Computed values

Pb$_{2}$CoPO$_{6}$ in Fm$\bar{3}$m, #225 by DFT (PBEsol) => net spin moment 0.40 Bohr magnetons per atom
Ru2Ir9Co in P4/mmm, at 4.5 GPa by PBEsol+SOC => net spin moment 0.06 Bohr magnetons per atom